tetragonal HgIn₂Te₄ (P4̄2m), temperature: 300, mass of: Hg, mass: 89.2 by Boltzmann equation in r²SCAN+rVV10, with Hg's mass set to 89.2 => Tr(κph)/3 at T = 300 K from the phonon Boltzmann equation at the r2SCAN level, with one atomic species assigned a different mass 2.26 W/(m·K), phonon thermal conductivity κph in the highest-κ direction at 300 K, from the Boltzmann equation with r2SCAN and a modified mass for one element 2.49 W/(m·K), r2SCAN BTE phonon thermal conductivity κph in the direction of poorest heat conduction at 300 K, with one element assigned a different mass 1.81 W/(m·K), lattice thermal conductivity anisotropy κ_max/κ_min at 300 K with one element's mass changed (BTE, r2SCAN) 1.37, r2SCAN BTE isotope-pure κph at T = 300 K, averaged over directions, with one element assigned a different mass 2.28 W/(m·K), mean relative phonon linewidth at 300 K (BTE, r2SCAN, one element's mass changed) 1.87 %
orthorhombic InGa₂N₃ (Cmc2₁), temperature: 300, mass of: In, mass: 69.7 by Boltzmann equation in r²SCAN+rVV10, with In's mass set to 69.7 => Tr(κph)/3 at T = 300 K from the phonon Boltzmann equation at the r2SCAN level, with one atomic species assigned a different mass 106.32 W/(m·K), phonon thermal conductivity κph in the highest-κ direction at 300 K, from the Boltzmann equation with r2SCAN and a modified mass for one element 121.65 W/(m·K), r2SCAN BTE phonon thermal conductivity κph in the direction of poorest heat conduction at 300 K, with one element assigned a different mass 83.85 W/(m·K), lattice thermal conductivity anisotropy κ_max/κ_min at 300 K with one element's mass changed (BTE, r2SCAN) 1.45, r2SCAN BTE isotope-pure κph at T = 300 K, averaged over directions, with one element assigned a different mass 117.81 W/(m·K), mean relative phonon linewidth at 300 K (BTE, r2SCAN, one element's mass changed) 0.24 %
Li2AlBS4 (I-4), temperature: 300, mass of: B, mass: 27.0 by Boltzmann equation in r²SCAN, with B's mass set to 27 => Tr(κph)/3 at T = 300 K from the phonon Boltzmann equation at the r2SCAN level, with one atomic species assigned a different mass 14.19 W/(m·K), phonon thermal conductivity κph in the highest-κ direction at 300 K, from the Boltzmann equation with r2SCAN and a modified mass for one element 16.03 W/(m·K), r2SCAN BTE phonon thermal conductivity κph in the direction of poorest heat conduction at 300 K, with one element assigned a different mass 13.28 W/(m·K), lattice thermal conductivity anisotropy κ_max/κ_min at 300 K with one element's mass changed (BTE, r2SCAN) 1.21, r2SCAN BTE isotope-pure κph at T = 300 K, averaged over directions, with one element assigned a different mass 14.52 W/(m·K), mean relative phonon linewidth at 300 K (BTE, r2SCAN, one element's mass changed) 0.86 %
trigonal GdZr₂Ni₂RuSb₃ (P3m1), temperature: 300, mass of: Gd, mass: 91.2 by Boltzmann equation in r²SCAN, with Gd's mass set to 91.2 (remark: without scattering by spins) => Tr(κph)/3 at T = 300 K from the phonon Boltzmann equation at the r2SCAN level, with one atomic species assigned a different mass 7.34 W/(m·K), phonon thermal conductivity κph in the highest-κ direction at 300 K, from the Boltzmann equation with r2SCAN and a modified mass for one element 7.73 W/(m·K), r2SCAN BTE phonon thermal conductivity κph in the direction of poorest heat conduction at 300 K, with one element assigned a different mass 6.55 W/(m·K), lattice thermal conductivity anisotropy κ_max/κ_min at 300 K with one element's mass changed (BTE, r2SCAN) 1.18, r2SCAN BTE isotope-pure κph at T = 300 K, averaged over directions, with one element assigned a different mass 7.54 W/(m·K), lattice thermal conductivity along the a axis at 300 K from the Boltzmann transport equation in r2SCAN with the atomic mass of one element changed 7.73 W/(m·K)